{"compound": "unsupported (-111) nanosheet comprising 6 cationic layers of m-HfO2 (P21/c)", "system": "bare, doped with 1 Be for Hf and 1 O vacancy per 44 Å² cell, dopants in the second cation layer", "method": "r²SCAN+rVV10", "remark": "this method missed its lab check", "segregation energy from the film's middle (negative if favorable) [eV per Be]": -0.466}